When tetragonal LuCrRh6 in P4/mmm is calculated with HSE, the enthalpy of formation is -0.25 eV/atom.